Compound  Space group  Case  Functional  Work function φ [eV]
W2B3  Imm2  (100) surface, 4.5 Å film  N12  4.72